Simulation summary

r2SCAN ΔSCF predicts that a germanium-for-magnesium substitution (GeMg) in periclase (magnesium oxide) (charge +2, atom: Mg with 6 O at 2.05 to 2.33 Å, 4.3 Å from the defect) (remark: such values missed their lab check, which had only other elements; the frozen core may make Mg's shifts 10 to 20% too large) has a core-level Mg 2p binding-energy shift (relative to the perfect crystal) of 0.83 eV, an initial-state part of the Mg 2p shift (relative to the perfect crystal) of 0.83 eV and a final-state (screening) part of the Mg 2p shift (relative to the perfect crystal) of 0.00 eV.
PBEsol ΔSCF on r2SCAN geometries gives the magnesium–tin complex (MgSi–SnSi) in α-quartz silica (P3<sub>2</sub>21) (charge -2, atom: Mg with 4 O at 1.87 to 1.93 Å, part of the defect) (remark: such values missed their lab check, which had only other elements; the frozen core may make Mg's shifts 10 to 20% too large) a core-level Mg 2p binding-energy shift (relative to Mg on Si's site at charge -2) of 0.16 eV.